DFT results

CuPd(HCO₃)(NO₃)₃ [P-1], (110)-oriented surface by r²SCAN+U+rVV10 (remark: may be polar) → E_surf 0.47 J/m²
ZrZnAs₂ [Pmmn] by DFT (r2SCAN) → E_form -0.72 eV per atom
Pb16HgZr15O48 [R3], (10-14) surface by DFT (r2SCAN) → E_surf 1.06 J/m²
Sc₄MgRu₆As₆ [Im-3m] by DFT (r2SCAN) → density 7.55 g/cc, energy relative to competing phases 99 meV atom⁻¹, cohesive energy per atom 5.08 eV per atom, density of states at the Fermi level 0.48 per eV per atom